LAK on r²SCAN geometries run on amorphous InGaZnO4 (cooled at 270 K/ps), O atom (bonded to 2 In, 1 Ga and 1 Zn; 3.34 Å from the defect) at an O vacancy (charge +2; the missing O was bonded to 3 In and 1 Zn; nearest metals In at 1.8 Å, Zn at 2.2 Å, In at 2.4 Å, In at 2.6 Å and Zn at 3.3 Å) (remark: such values missed their lab check; a learned potential made the glass; includes a lasting rearrangement of the glass) finished: electric quadrupole coupling constant C_Q of the O-17 nucleus = -1.76 MHz
transition-state theory on rev-vdW-DF2//r²SCAN+rVV10 run on amorphous SiO2 with 4.1 OH per nm², reaction O-H* + HfCp(NMe2)3 → O-Hf(C5H5)(NMe2)2* + HNMe2 (HfCp(NMe2)3 = (cyclopentadienyl)tris(dimethylamido)hafnium) at a full inhibitor layer of 1,2,4-triazole (bound by triazole + OH* → C2H2N3* + H2O; 3.4 per nm²), 1.45 nm² cell, gas at 10 Pa (remark: not checked against measurements; from a constrained structure, not a true saddle; one patch of a glass that a learned potential made; the slab has a lower form; with estimated vibrations) finished: log10 of the forward rate constant from the adsorbed state (s⁻¹) at 250 °C = -6.8